DFT results

Formula, Space group, Case, Method, Remark, Result
ordered Mg0.5Cd0.5O, "Cm, No. 8", conduction electrons, r2SCAN+SOC, -, thermoelectric power (TEP) at 600 K with doping of 1e+18 per cubic centimetre -418 uV/K; thermoelectric power (TEP) at 600 K with doping of 1e+19 per cubic centimetre -227 uV/K; thermoelectric power (TEP) at 600 K with doping of 1e+20 per cubic centimetre -79 uV/K
MgCd3O4, Cmmm, holes, r2SCAN+SOC, "The undoped crystal's own electrons and holes change the coefficient by 10 μV/K or more up to 10¹⁸ per cm³ at 600 K and up to 10¹⁹ at 900 K, and the second set's often at heavier doping and lower temperature too. Those values, of which some even have their sign reversed, hang on the gap, and on giving electrons and holes the same relaxation time. r2SCAN usually makes a gap too narrow. HSE06 gives these bands a gap of 1.33 eV", thermoelectric power (TEP) at 600 K with doping of 1e+18 per cubic centimetre 313 uV/K; thermoelectric power (TEP) at 600 K with doping of 1e+19 per cubic centimetre 569 uV/K; thermoelectric power (TEP) at 600 K with doping of 1e+20 per cubic centimetre 382 uV/K; thermoelectric power (TEP) at 600 K with doping of 1e+21 per cubic centimetre 192 uV/K
AlCuSeS, "Cc, No. 9", p-type transport, HSE06+SOC, -, thermoelectric power (TEP) at 600 K with doping of 1e+18 per cubic centimetre 630 uV/K; thermoelectric power (TEP) at 600 K with doping of 1e+19 per cubic centimetre 434 uV/K; thermoelectric power (TEP) at 600 K with doping of 1e+20 per cubic centimetre 255 uV/K; thermoelectric power (TEP) at 600 K with doping of 1e+21 per cubic centimetre 140 uV/K
Cu3AsS4, "P-43m, No. 215", p-type transport, r2SCAN+SOC, "The undoped crystal's own electrons and holes change the coefficient by 10 μV/K or more up to 10²¹ per cm³ at 300 K, up to 10²¹ at 600 K and up to 10²¹ at 900 K, and the second set's often at heavier doping and lower temperature too. Those values hang on the overlap, and on giving electrons and holes the same relaxation time. r2SCAN can close a real gap. HSE06 gives these bands no gap", thermoelectric power (TEP) at 600 K with doping of 1e+18 per cubic centimetre 38 uV/K; thermoelectric power (TEP) at 600 K with doping of 1e+19 per cubic centimetre 38 uV/K; thermoelectric power (TEP) at 600 K with doping of 1e+20 per cubic centimetre 38 uV/K; thermoelectric power (TEP) at 600 K with doping of 1e+21 per cubic centimetre 40 uV/K